MACE-MPA-0 (machine-learned potential) run on O₄PtSe (I4̄, No. 82) finished: G_Hill = 25.58 GPa, Young's modulus E in the Hill approximation = 63.77 GPa, elastic constant C11 = 126.3 GPa, elastic constant C12 = -0.19 GPa, elastic constant C13 = 24.02 GPa, elastic constant C33 = 49.91 GPa
PET-OMat-S (machine-learned potential) run on intermetallic MnGa₂Al₆ (P6̄2m, No. 189) finished: G_Hill = 29.45 GPa, Young's modulus E in the Hill approximation = 79.20 GPa, elastic constant C11 = 154.7 GPa, elastic constant C12 = 71.42 GPa, elastic constant C13 = 61.45 GPa, elastic constant C33 = 94.93 GPa